DFT results

When a two-dimensional structure of NpSO₅ (biaxial in-plane strain ε = +1.2%) is calculated with PBEsol+U, the largest spin moment on one atom is 0.783 μB.

We ran r2SCAN on Mg4MnSe4Te in I-4 and found that its largest spin moment on one atom is 4.476 μB and its orbital moment of the most magnetic element is 0.011 μB.

We ran WC on monoclinic FeSO₄ in C2/c (lattice parameters set to CuSO₄ values) and found that its largest spin moment on one atom is 3.465 μB. As measured, unstrained FeSO4 (orthorhombic, Cmcm) has an ordered moment of 4.1 μB (for Fe, 4.2 K).

When tetragonal In₂TiFCl₄ in P4/mmm is calculated with HSE06, the largest spin moment on one atom is 0.877 μB.

We ran SOGGA on monoclinic BiCrCl₆ (bismuth chromium chloride) in C2 (++− spin pattern) and found that its largest spin moment on one atom is 2.854 μB and its energy relative to the parallel start is -1.723 meV per Cr atom.

We ran HISS on UNCl in P4/nmm and found that its largest spin moment on one atom is 1.593 μB.

We ran PBEsol on Tl2PuCl6 in P-3m1 and found that its largest spin moment on one atom is 3.951 μB.

When LiFeI4 in P2/m is calculated with HSE06, the largest spin moment on one atom is 3.900 μB.